Calculated properties

Task: estimate the DFT-r2SCAN result for the Cd(Ga) defect in tetragonal Mg5GaSn (P4/mmm, tetragonal) (1 out of 8).
Answer: substitution energy 0.5 eV

Q: What does DFT-PBEsol give for the Sb(Ge) defect in monoclinic Sr3Ga2GeSi (C2, monoclinic) (1 out of 5)?
A: The substitution energy is -0.4 eV.

Q: What does DFT-HSE06 give for the Gd(Ta) defect in wolframite-type GaTaO4 (P2/c, monoclinic) (1 out of 4) (remark: doubtful: the cell isn't fully relaxed)?
A: The substitution energy is 5.0 eV.

Q: What does r²SCAN+D3(BJ)-ATM give for the C(N) defect (site 2 of 3) in monoclinic In6N3PAs2 (Cm, monoclinic) (1 out of 9) (remark: doubtful: it includes the strain energy of another functional's geometry)?
A: The substitution energy is 1.8 eV.